{"compound": "abstraction SiH(CH₃)₃(g) + Cl(g) → SiH(CH₂)(CH₃)₂(g) + HCl(g)", "method": "transition-state theory with Eckart tunneling on CCSD(T)//ωB97X-D3(BJ)", "remark": "this method's rates of abstraction were about tenfold off measurements", "log₁₀[k∞(100 °C)/(cm³ molec⁻¹ s⁻¹)]": -11.1, "log₁₀[k∞(200 °C)/(cm³ molec⁻¹ s⁻¹)]": -11.2, "log₁₀[k∞(300 °C)/(cm³ molec⁻¹ s⁻¹)]": -11.2, "log₁₀[k∞(400 °C)/(cm³ molec⁻¹ s⁻¹)]": -11.2}
{"compound": "Co(CH₂CHCH₂)(CO)₃ + SiCl₄ → CoCl(CO)₃ + SiCl₃CH₂CHCH₂ (gas-phase ligand exchange)", "method": "transition-state theory with Eckart tunneling on PW6B95-D3(BJ)//ωB97X-D3(BJ)", "remark": "not checked against measurements; needs a change of spin, so may be far slower; another path, which needs no crossing of spins, may set the rate", "log10 of the high-pressure-limit rate constant (cm³ molecule⁻¹ s⁻¹) for the triplet pathway at 100 °C": -31.1, "log10 of the high-pressure-limit rate constant (cm³ molecule⁻¹ s⁻¹) for the triplet pathway at 200 °C": -27.3, "log10 of the high-pressure-limit rate constant (cm³ molecule⁻¹ s⁻¹) for the triplet pathway at 300 °C": -24.9, "log10 of the high-pressure-limit rate constant (cm³ molecule⁻¹ s⁻¹) for the triplet pathway at 400 °C": -23.1}
{"compound": "protonolysis reaction SiCl(CH₃)₃(g) + CH₃SH(g) → SiCl(CH₃)₂(SCH₃)(g) + CH₄(g)", "method": "transition-state theory with Eckart tunneling on ωB97M-V//ωB97X-D3(BJ)", "remark": "this method missed its lab check on rates", "log₁₀[k∞(100 °C)/(cm³ molec⁻¹ s⁻¹)]": -44.9, "log₁₀[k∞(200 °C)/(cm³ molec⁻¹ s⁻¹)]": -38.5, "log₁₀[k∞(300 °C)/(cm³ molec⁻¹ s⁻¹)]": -34.3, "log₁₀[k∞(400 °C)/(cm³ molec⁻¹ s⁻¹)]": -31.4}
{"compound": "HfCl₄ + BBr₃ → HfBrCl₃ + BBr₂Cl (gas-phase ligand exchange)", "method": "transition-state theory with Eckart tunneling on CCSD(T)//ωB97X-D3(BJ)", "remark": "not checked against measurements; its basis overbinds saddles with such heavy atoms, so the barrier is probably too low", "log₁₀[k∞(100 °C)/(cm³ molec⁻¹ s⁻¹)]": -16.1, "log₁₀[k∞(200 °C)/(cm³ molec⁻¹ s⁻¹)]": -15.8, "log₁₀[k∞(300 °C)/(cm³ molec⁻¹ s⁻¹)]": -15.7, "log₁₀[k∞(400 °C)/(cm³ molec⁻¹ s⁻¹)]": -15.5}
{"compound": "protonolysis reaction Ru(OH)Cl₃(g) + H₂O(g) → Ru(OH)₂Cl₂(g) + HCl(g)", "method": "transition-state theory with Eckart tunneling on PW6B95-D3(BJ)//ωB97X-D3(BJ)", "remark": "the same calculation in ωB97M-V missed its lab check on rates", "log₁₀[k∞(100 °C)/(cm³ molec⁻¹ s⁻¹)]": -15.7, "log₁₀[k∞(200 °C)/(cm³ molec⁻¹ s⁻¹)]": -15.3, "log₁₀[k∞(300 °C)/(cm³ molec⁻¹ s⁻¹)]": -14.9, "log₁₀[k∞(400 °C)/(cm³ molec⁻¹ s⁻¹)]": -14.7}
{"compound": "protolysis of Zr(N(CH₃)₂)4 by CH₃OH in the gas phase, giving Zr(N(CH₃)₂)3(CH₃O) and HN(CH₃)₂", "method": "transition-state theory with Eckart tunneling on PW6B95-D3(BJ)//ωB97X-D3(BJ)", "remark": "the same calculation in ωB97M-V missed its lab check on rates; overstated, as the saddle lies below the reactants", "log₁₀[k∞(100 °C)/(cm³ molec⁻¹ s⁻¹)]": -10.8, "log₁₀[k∞(200 °C)/(cm³ molec⁻¹ s⁻¹)]": -11.6, "log₁₀[k∞(300 °C)/(cm³ molec⁻¹ s⁻¹)]": -12.1, "log₁₀[k∞(400 °C)/(cm³ molec⁻¹ s⁻¹)]": -12.4}
{"compound": "gas-phase protolysis Ru(Me-amd)2(CO)2 + H2O2 → Ru(Me-amd)(OOH)(CO)2 + HMe-amd", "system": "HMe-amd: N,N'-dimethylacetamidine, Me-amd: N,N'-dimethylacetamidinate", "method": "transition-state theory with Eckart tunneling on PW6B95-D3(BJ)//ωB97X-D3(BJ)", "remark": "the same calculation in ωB97M-V missed its lab check on rates", "log₁₀[k∞(100 °C)/(cm³ molec⁻¹ s⁻¹)]": -19.9, "log₁₀[k∞(200 °C)/(cm³ molec⁻¹ s⁻¹)]": -18.8, "log₁₀[k∞(300 °C)/(cm³ molec⁻¹ s⁻¹)]": -18.1, "log₁₀[k∞(400 °C)/(cm³ molec⁻¹ s⁻¹)]": -17.6}
{"compound": "protonolysis reaction Hf(CH₃O)₄(g) + HI(g) → Hf(CH₃O)₃I(g) + CH₃OH(g)", "method": "transition-state theory with Eckart tunneling on ωB97M-V//ωB97X-D3(BJ)", "remark": "this method missed its lab check on rates; overstated, as the saddle lies below the reactants", "log₁₀[k∞(100 °C)/(cm³ molec⁻¹ s⁻¹)]": -12.3, "log₁₀[k∞(200 °C)/(cm³ molec⁻¹ s⁻¹)]": -12.5, "log₁₀[k∞(300 °C)/(cm³ molec⁻¹ s⁻¹)]": -12.6, "log₁₀[k∞(400 °C)/(cm³ molec⁻¹ s⁻¹)]": -12.6}
{"compound": "ScBr₃ + SiH₂Cl₂ → ScHBr₂ + SiHBrCl₂ (gas-phase ligand exchange)", "method": "transition-state theory with Eckart tunneling on CCSD(T)//ωB97X-D3(BJ)", "remark": "not checked against measurements; in ωB97M-V at 300 °C it's limited by the products' separation, so only an upper bound; its basis overbinds saddles with such heavy atoms, so the barrier is probably too low", "log₁₀[k∞(100 °C)/(cm³ molec⁻¹ s⁻¹)]": -28.3, "log₁₀[k∞(200 °C)/(cm³ molec⁻¹ s⁻¹)]": -24.0, "log₁₀[k∞(300 °C)/(cm³ molec⁻¹ s⁻¹)]": -21.2, "log₁₀[k∞(400 °C)/(cm³ molec⁻¹ s⁻¹)]": -19.3}
{"compound": "protonolysis reaction Ta(OH)₂Cl₃(g) + H₂O(g) → Ta(OH)₃Cl₂(g) + HCl(g)", "method": "transition-state theory with Eckart tunneling on PW6B95-D3(BJ)//ωB97X-D3(BJ)", "remark": "the same calculation in ωB97M-V missed its lab check on rates", "log₁₀[k∞(100 °C)/(cm³ molec⁻¹ s⁻¹)]": -14.8, "log₁₀[k∞(200 °C)/(cm³ molec⁻¹ s⁻¹)]": -14.5, "log₁₀[k∞(300 °C)/(cm³ molec⁻¹ s⁻¹)]": -14.3, "log₁₀[k∞(400 °C)/(cm³ molec⁻¹ s⁻¹)]": -14.1}
{"compound": "the gas-phase protolysis Ta(CH3O)3Cl2 + CH3OH → Ta(CH3O)4Cl + HCl", "method": "transition-state theory with Eckart tunneling on PBE0-D3(BJ)//ωB97X-D3(BJ)", "remark": "the same calculation in ωB97M-V missed its lab check on rates; overstated, as the saddle lies below the reactants", "log₁₀[k∞(100 °C)/(cm³ molec⁻¹ s⁻¹)]": -14.3, "log₁₀[k∞(200 °C)/(cm³ molec⁻¹ s⁻¹)]": -14.4, "log₁₀[k∞(300 °C)/(cm³ molec⁻¹ s⁻¹)]": -14.4, "log₁₀[k∞(400 °C)/(cm³ molec⁻¹ s⁻¹)]": -14.4}
{"compound": "protonolysis reaction GeCl₄(g) + CH₃CH(CH₃)OH(g) → GeCl₃OCH(CH₃)₂(g) + HCl(g)", "method": "transition-state theory with Eckart tunneling on CCSD(T)//ωB97X-D3(BJ)", "remark": "the same calculation in ωB97M-V missed its lab check on rates; its basis overbinds saddles with such heavy atoms, so the barrier is probably too low", "log₁₀[k∞(100 °C)/(cm³ molec⁻¹ s⁻¹)]": -24.0, "log₁₀[k∞(200 °C)/(cm³ molec⁻¹ s⁻¹)]": -22.1, "log₁₀[k∞(300 °C)/(cm³ molec⁻¹ s⁻¹)]": -20.9, "log₁₀[k∞(400 °C)/(cm³ molec⁻¹ s⁻¹)]": -20.0}
{"compound": "Ti(CH₃)Cl₃ + SiH₂I₂ → Ti(CH₃)Cl₂I + SiH₂ClI (gas-phase ligand exchange)", "method": "transition-state theory with Eckart tunneling on CCSD(T)//ωB97X-D3(BJ)", "remark": "not checked against measurements; its basis overbinds saddles with such heavy atoms, so the barrier is probably too low", "log₁₀[k∞(100 °C)/(cm³ molec⁻¹ s⁻¹)]": -28.5, "log₁₀[k∞(200 °C)/(cm³ molec⁻¹ s⁻¹)]": -25.7, "log₁₀[k∞(300 °C)/(cm³ molec⁻¹ s⁻¹)]": -23.9, "log₁₀[k∞(400 °C)/(cm³ molec⁻¹ s⁻¹)]": -22.6}
{"compound": "gas-phase protolysis Pt(acac)2 + HN(CH3)2 → Pt(N(CH3)2)(acac) + Hacac", "system": "Hacac: acetylacetone (enol), acac: acetylacetonate", "method": "transition-state theory with Eckart tunneling on ωB97M-V//ωB97X-D3(BJ)", "remark": "this method missed its lab check on rates", "log₁₀[k∞(100 °C)/(cm³ molec⁻¹ s⁻¹)]": -28.1, "log₁₀[k∞(200 °C)/(cm³ molec⁻¹ s⁻¹)]": -24.3, "log₁₀[k∞(300 °C)/(cm³ molec⁻¹ s⁻¹)]": -22.4, "log₁₀[k∞(400 °C)/(cm³ molec⁻¹ s⁻¹)]": -21.2}
{"compound": "protonolysis reaction TaI₅(g) + HBr(g) → TaBrI₄(g) + HI(g)", "method": "transition-state theory with Eckart tunneling on CCSD(T)//ωB97X-D3(BJ)", "remark": "the same calculation in ωB97M-V missed its lab check on rates; its basis overbinds saddles with such heavy atoms, so the barrier is probably too low", "log₁₀[k∞(100 °C)/(cm³ molec⁻¹ s⁻¹)]": -14.9, "log₁₀[k∞(200 °C)/(cm³ molec⁻¹ s⁻¹)]": -14.5, "log₁₀[k∞(300 °C)/(cm³ molec⁻¹ s⁻¹)]": -14.3, "log₁₀[k∞(400 °C)/(cm³ molec⁻¹ s⁻¹)]": -14.1}
{"compound": "protonolysis reaction WF₆(g) + PH₃(g) → W(PH₂)F₅(g) + HF(g)", "method": "transition-state theory with Eckart tunneling on PW6B95-D3(BJ)//ωB97X-D3(BJ)", "remark": "the same calculation in ωB97M-V missed its lab check on rates", "log₁₀[k∞(100 °C)/(cm³ molec⁻¹ s⁻¹)]": -36.0, "log₁₀[k∞(200 °C)/(cm³ molec⁻¹ s⁻¹)]": -31.2, "log₁₀[k∞(300 °C)/(cm³ molec⁻¹ s⁻¹)]": -28.0, "log₁₀[k∞(400 °C)/(cm³ molec⁻¹ s⁻¹)]": -25.7}
{"compound": "the gas-phase oxidative addition Ru(cymene) + CH3OH → RuH(cymene)(CH3O)", "system": "cymene: p-cymene", "method": "transition-state theory with Eckart tunneling on PBE0-D3(BJ)//ωB97X-D3(BJ) (ωB97X-V for some structures)", "remark": "the same calculation in ωB97M-V missed its lab check on rates; needs a change of spin, so may be far slower; another path, which needs no crossing of spins, may set the rate; may be far slower at low pressure", "log10 of the HPL rate coefficient (cm³ molecule⁻¹ s⁻¹) on the singlet PES at 100 °C": -15.0, "log10 of the HPL rate coefficient (cm³ molecule⁻¹ s⁻¹) on the singlet PES at 200 °C": -15.2, "log10 of the HPL rate coefficient (cm³ molecule⁻¹ s⁻¹) on the singlet PES at 300 °C": -15.3, "log10 of the HPL rate coefficient (cm³ molecule⁻¹ s⁻¹) on the singlet PES at 400 °C": -15.3}
{"compound": "InHF₂ + SiH₄ → InH₂F + SiH₃F (gas-phase ligand exchange)", "method": "transition-state theory with Eckart tunneling on PW6B95-D3(BJ)//ωB97X-D3(BJ)", "remark": "not checked against measurements; overstated, as the saddle lies below the reactants", "log₁₀[k∞(100 °C)/(cm³ molec⁻¹ s⁻¹)]": -13.2, "log₁₀[k∞(200 °C)/(cm³ molec⁻¹ s⁻¹)]": -13.2, "log₁₀[k∞(300 °C)/(cm³ molec⁻¹ s⁻¹)]": -13.1, "log₁₀[k∞(400 °C)/(cm³ molec⁻¹ s⁻¹)]": -13.0}
{"compound": "gas-phase oxidative addition CuCp + HCl → CuHCpCl", "method": "transition-state theory with Eckart tunneling on ωB97M-V//ωB97X-D3(BJ)", "remark": "this method missed its lab check on rates; needs a change of spin, so may be far slower; may be far slower at low pressure; a path in another spin may be far faster", "log10 of the high-pressure-limit rate constant (cm³ molecule⁻¹ s⁻¹) for the triplet pathway at 100 °C": -33.7, "log10 of the high-pressure-limit rate constant (cm³ molecule⁻¹ s⁻¹) for the triplet pathway at 200 °C": -29.0, "log10 of the high-pressure-limit rate constant (cm³ molecule⁻¹ s⁻¹) for the triplet pathway at 300 °C": -25.9, "log10 of the high-pressure-limit rate constant (cm³ molecule⁻¹ s⁻¹) for the triplet pathway at 400 °C": -23.7}
{"compound": "RhF₆ + Zn(C₂H₅)₂ → Rh(C₂H₅)F₅ + Zn(C₂H₅)F (gas-phase ligand exchange)", "method": "transition-state theory with Eckart tunneling on r²SCAN-D4//ωB97X-D3(BJ)", "remark": "not checked against measurements; in ωB97M-V at 300 °C it's limited by collisions, so only an upper bound; overstated, as the saddle lies below the reactants; the pair may be trapped as a complex; another path may be far faster", "log₁₀[k∞(100 °C)/(cm³ molec⁻¹ s⁻¹)]": -9.6, "log₁₀[k∞(200 °C)/(cm³ molec⁻¹ s⁻¹)]": -9.6, "log₁₀[k∞(300 °C)/(cm³ molec⁻¹ s⁻¹)]": -9.5, "log₁₀[k∞(400 °C)/(cm³ molec⁻¹ s⁻¹)]": -9.5}
{"compound": "the gas-phase addition Mo((CH3)3CN)2Cl2 + HCl → Mo((CH3)3CNH)((CH3)3CN)Cl3", "method": "transition-state theory with Eckart tunneling on PW6B95-D3(BJ)//ωB97X-D3(BJ)", "remark": "not checked against measurements; may be far slower at low pressure", "log₁₀[k∞(100 °C)/(cm³ molec⁻¹ s⁻¹)]": -15.2, "log₁₀[k∞(200 °C)/(cm³ molec⁻¹ s⁻¹)]": -14.9, "log₁₀[k∞(300 °C)/(cm³ molec⁻¹ s⁻¹)]": -14.7, "log₁₀[k∞(400 °C)/(cm³ molec⁻¹ s⁻¹)]": -14.5}
{"compound": "protonolysis reaction B(CH₃)₃(g) + HI(g) → BI(CH₃)₂(g) + CH₄(g)", "method": "transition-state theory with Eckart tunneling on ωB97M-V//ωB97X-D3(BJ)", "remark": "this method missed its lab check on rates", "log₁₀[k∞(100 °C)/(cm³ molec⁻¹ s⁻¹)]": -24.3, "log₁₀[k∞(200 °C)/(cm³ molec⁻¹ s⁻¹)]": -22.0, "log₁₀[k∞(300 °C)/(cm³ molec⁻¹ s⁻¹)]": -20.4, "log₁₀[k∞(400 °C)/(cm³ molec⁻¹ s⁻¹)]": -19.3}
{"compound": "ReCl₅ + (CH₃)₂NNH₂ → Re(CH₃N(CH₃)NH)Cl₄ + HCl (protonolysis, gas phase)", "method": "transition-state theory with Eckart tunneling on ωB97M-V//ωB97X-D3(BJ)", "remark": "this method missed its lab check on rates; overstated, as the saddle lies below the reactants; strong spin-orbit coupling is left out", "log₁₀[k∞(100 °C)/(cm³ molec⁻¹ s⁻¹)]": -9.5, "log₁₀[k∞(200 °C)/(cm³ molec⁻¹ s⁻¹)]": -9.5, "log₁₀[k∞(300 °C)/(cm³ molec⁻¹ s⁻¹)]": -10.0, "log₁₀[k∞(400 °C)/(cm³ molec⁻¹ s⁻¹)]": -10.6}
{"compound": "the gas-phase protolysis Si(CH3)3(N(CH3)2) + CH3C(O)OH → Si(CH3)3(OC(CH3)(O)) + HN(CH3)2", "method": "transition-state theory with Eckart tunneling on PBE0-D3(BJ)//ωB97X-D3(BJ)", "remark": "the same calculation in ωB97M-V missed its lab check on rates; overstated, as the saddle lies below the reactants", "log₁₀[k∞(100 °C)/(cm³ molec⁻¹ s⁻¹)]": -18.5, "log₁₀[k∞(200 °C)/(cm³ molec⁻¹ s⁻¹)]": -18.0, "log₁₀[k∞(300 °C)/(cm³ molec⁻¹ s⁻¹)]": -17.7, "log₁₀[k∞(400 °C)/(cm³ molec⁻¹ s⁻¹)]": -17.5}
{"compound": "MoOF₄ + SiCl₄ → MoOClF₃ + SiCl₃F (gas-phase ligand exchange)", "method": "transition-state theory with Eckart tunneling on PW6B95-D3(BJ)//ωB97X-D3(BJ)", "remark": "not checked against measurements; part of the path wasn't followed, so the barrier may be higher", "log₁₀[k∞(100 °C)/(cm³ molec⁻¹ s⁻¹)]": -24.7, "log₁₀[k∞(200 °C)/(cm³ molec⁻¹ s⁻¹)]": -22.6, "log₁₀[k∞(300 °C)/(cm³ molec⁻¹ s⁻¹)]": -21.2, "log₁₀[k∞(400 °C)/(cm³ molec⁻¹ s⁻¹)]": -20.2}
{"compound": "TaH₂I₃ + AlH₃ → TaH₃I₂ + AlH₂I (gas-phase ligand exchange)", "method": "transition-state theory with Eckart tunneling on CCSD(T)//ωB97X-D3(BJ)", "remark": "not checked against measurements; in ωB97M-V at 300 °C it's limited by collisions, so only an upper bound; overstated, as the saddle lies below the reactants; the pair may be trapped as a complex; its basis overbinds saddles with such heavy atoms, so the barrier is probably too low", "log₁₀[k∞(100 °C)/(cm³ molec⁻¹ s⁻¹)]": -9.4, "log₁₀[k∞(200 °C)/(cm³ molec⁻¹ s⁻¹)]": -9.4, "log₁₀[k∞(300 °C)/(cm³ molec⁻¹ s⁻¹)]": -9.3, "log₁₀[k∞(400 °C)/(cm³ molec⁻¹ s⁻¹)]": -9.3}
{"compound": "gas-phase protolysis Ru(dmpd)2 + CH3OH → Ru(CH3O)(dmpd) + Hdmpd", "system": "Hdmpd: 2,4-dimethyl-1,3-pentadiene, dmpd: 2,4-dimethylpentadienyl", "method": "transition-state theory with Eckart tunneling on PBE0-D3(BJ)//ωB97X-D3(BJ)", "remark": "the same calculation in ωB97M-V missed its lab check on rates", "log₁₀[k∞(100 °C)/(cm³ molec⁻¹ s⁻¹)]": -24.9, "log₁₀[k∞(200 °C)/(cm³ molec⁻¹ s⁻¹)]": -21.7, "log₁₀[k∞(300 °C)/(cm³ molec⁻¹ s⁻¹)]": -20.4, "log₁₀[k∞(400 °C)/(cm³ molec⁻¹ s⁻¹)]": -19.5}
{"compound": "gas-phase oxidative addition Ru(CH3)Cp(CO) + H2O → RuH(CH3)Cp(OH)(CO)", "method": "transition-state theory with Eckart tunneling on PW6B95-D3(BJ)//ωB97X-D3(BJ)", "remark": "the same calculation in ωB97M-V missed its lab check on rates; may be far slower at low pressure", "log₁₀[k∞(100 °C)/(cm³ molec⁻¹ s⁻¹)]": -21.1, "log₁₀[k∞(200 °C)/(cm³ molec⁻¹ s⁻¹)]": -19.6, "log₁₀[k∞(300 °C)/(cm³ molec⁻¹ s⁻¹)]": -18.6, "log₁₀[k∞(400 °C)/(cm³ molec⁻¹ s⁻¹)]": -17.9}
{"compound": "abstraction Ga(C₂H₅)₃(g) + Br(g) → Ga(CH₃CH)(C₂H₅)₂(g) + HBr(g)", "method": "transition-state theory with Eckart tunneling on r²SCAN-D4//ωB97X-D3(BJ)", "remark": "a lower saddle may exist; the pair may be trapped as a complex", "log₁₀[k∞(100 °C)/(cm³ molec⁻¹ s⁻¹)]": -10.3, "log₁₀[k∞(200 °C)/(cm³ molec⁻¹ s⁻¹)]": -10.4, "log₁₀[k∞(300 °C)/(cm³ molec⁻¹ s⁻¹)]": -10.4, "log₁₀[k∞(400 °C)/(cm³ molec⁻¹ s⁻¹)]": -10.4}
{"compound": "gas-phase addition MoO2(acac)2 + Si2H6 → MoO(SiH3O)(SiH3)(acac)2", "system": "acac: acetylacetonate", "method": "transition-state theory with Eckart tunneling on PW6B95-D3(BJ)//ωB97X-D3(BJ)", "remark": "not checked against measurements; a lower saddle may exist; may be far slower at low pressure", "log₁₀[k∞(100 °C)/(cm³ molec⁻¹ s⁻¹)]": -37.3, "log₁₀[k∞(200 °C)/(cm³ molec⁻¹ s⁻¹)]": -32.8, "log₁₀[k∞(300 °C)/(cm³ molec⁻¹ s⁻¹)]": -29.9, "log₁₀[k∞(400 °C)/(cm³ molec⁻¹ s⁻¹)]": -27.8}
{"compound": "Mo(CH₂CHCH₂)₄ + Si₂H₆ → MoH(CH₂CHCH₂)₃ + CH₂CHCH₂SiH₂SiH₃ (gas-phase ligand exchange)", "method": "transition-state theory with Eckart tunneling on PW6B95-D3(BJ)//ωB97X-D3(BJ)", "remark": "not checked against measurements; part of the path wasn't followed, so the barrier may be higher", "log₁₀[k∞(100 °C)/(cm³ molec⁻¹ s⁻¹)]": -30.9, "log₁₀[k∞(200 °C)/(cm³ molec⁻¹ s⁻¹)]": -27.4, "log₁₀[k∞(300 °C)/(cm³ molec⁻¹ s⁻¹)]": -25.1, "log₁₀[k∞(400 °C)/(cm³ molec⁻¹ s⁻¹)]": -23.4}
{"compound": "the gas-phase protolysis MoO2Br2 + CH3C(O)OH → MoO2(CH3C(O)O)Br + HBr", "method": "transition-state theory with Eckart tunneling on PW6B95-D3(BJ)//ωB97X-D3(BJ)", "remark": "the same calculation in ωB97M-V missed its lab check on rates", "log₁₀[k∞(100 °C)/(cm³ molec⁻¹ s⁻¹)]": -20.1, "log₁₀[k∞(200 °C)/(cm³ molec⁻¹ s⁻¹)]": -19.1, "log₁₀[k∞(300 °C)/(cm³ molec⁻¹ s⁻¹)]": -18.3, "log₁₀[k∞(400 °C)/(cm³ molec⁻¹ s⁻¹)]": -17.8}